Calculations on an O atom (bonded to 2 In, 1 Ga and 1 Zn; 2.98 Å from the defect) at interstitial H (charge +1; as a hydroxyl; nearest metals In at 2.6 Å, In at 2.7 Å, Ga at 2.9 Å, In at 3.0 Å and Ga at 3.1 Å) in amorphous mixed oxide of indium, gallium and zinc in the atomic proportions 3:1:2 with r2SCAN (remark: such values missed their lab check; a learned potential made the glass) yield a ¹⁷O quadrupolar coupling constant C_Q of -2.64 MHz and a quadrupole asymmetry parameter η of 0.17. Calculations on CH3CH(CH3)CHC(CH3)CH3(ads) on Ru(10-15) with detailed balance with unit sticking on rev-vdW-DF2 (remark: this method missed its lab check on binding energies) yield a log10 of the thermal desorption rate constant k_des in s⁻¹ at 200 °C of -2.2, a log10 of the thermal desorption rate constant k_des in s⁻¹ at 300 °C of 1.5 and a log10 of the thermal desorption rate constant k_des in s⁻¹ at 400 °C of 4.0. With r2SCAN, we obtain for a surface Si vacancy on Si-terminated TaSi2(10-10) (C40 structure) (surface atoms displaced to the lowest-energy structure found in the as-cut cell) (remark: not checked against measurements; a lower form of the defect may exist; this form of the face wouldn't be stable in equilibrium) a Vineyard hopping prefactor ν across [010] of 160 THz and a size of the imaginary frequency along the reaction coordinate at the transition state, jump across [010] of 4.5 THz. With HSE06, we obtain for Mg_Si in α-quartz SiO2 (space group P3_221) (total spin moment of 1 μB in the +1 charge state and 0 μB in the 0 charge state) (remark: it has rearranged away from the named sites; the same atoms are lower as another defect) a configuration-coordinate difference ΔQ between the q = +1 and q = 0 equilibrium geometries of 3.32 amu^½ Å and a maximum atomic displacement between charge states +1 and 0 of 0.39 angstrom. With ωB97M-V/SMD//B3LYP-D4, we obtain for the first intermediate in the aqueous cleavage of the Si-O bond of Si(OH)3-OSi(OH)3 (a cluster model of SiO2) by HF with H3PO4 (3 further explicit waters, etchant at 1 mol/L, its parts already together, associative path; at this point: adduct) a Wiberg index of the scissile Si–O bond to the leaving group of 0.65, a central Si atomic charge (IAO) of 1.92 e, a q_IAO(leaving O) of -1.02 e and a bond order (Wiberg) of the new Si–F linkage of 0.47. Calculations on interstitial H (charge +1; 4.5 Å into the amorphous SiO2 from the interface; nearest its centre are H at 0.0 Å, O at 1.0 Å and Si at 2.3 Å) in a stack of SiO2 on Si0.75Ge0.25(001) strained to Si with PBEsol on HSE06 geometries (remark: atoms' shifts narrowly missed their lab check; one small model of the interface; the alloy is an ordered stand-in) yield an initial-state O 1s binding energy shift due to the defect, for a single atom 3.4 Å from the defect centre of 0.57 eV and an initial-state O 1s binding energy shift due to the defect, for a single atom 3.5 Å from the defect centre of 1.31 eV. Calculations on F2 on hydroxylated monoclinic HfO2(-111) with 2.3 terminal and 2.3 bridging OH per nm² (0.76 intact molecules per nm²) with rev-vdW-DF2//r²SCAN+rVV10 (remark: not checked against measurements; at best metastable, as a reacted form is lower in r2SCAN+rVV10) yield an energy of adsorption, negative when adsorption is favorable of -0.25 eV. Calculations on an isolated Cl adatom on single-layer WSe2 with r²SCAN+rVV10 yield a nearest-neighbor Se distance at the lowest-energy site of 2.56 angstrom, a zad − z_top(clean) at the lowest-energy site of 2.48 angstrom, a Bader charge at the lowest-energy site of -0.40 e and an abs(ms) of the adatom from Hirshfeld partitioning, lowest-energy adsorption site of 0.47 μ_B.